Simulation summary

1. SiO2(101) (α-cristobalite, 4.9 F/nm²), etch step (*O)SiF3 + ClF3(g) → *OClF2 + SiF4(g) (ClF3 breaking the last Si-O back bond; once the site has reacted with 2 HF), in-plane cell area of 1.63 nm²: rev-vdW-DF2//r2SCAN+rVV10 (remark: not checked against measurements) energy change on adsorption of the intact reactant (negative if bound) -0.44 eV, ΔE_rxn (separated reactants → separated products, best site found) -0.66 eV